DFT results

When beta-tin (NM calculation) is calculated with r²SCAN+rVV10, the density is 7.27 g/cm³, the cohesive energy is 3.39 eV/atom and the states at Fermi level is 0.429 per eV per atom. In the lab, Sn (I41/amd) shows a cohesive energy of 3.12 eV per atom (sublimation energy). In the lab, Sn (white, I41/amd) shows a density of 7.265 g/cm³.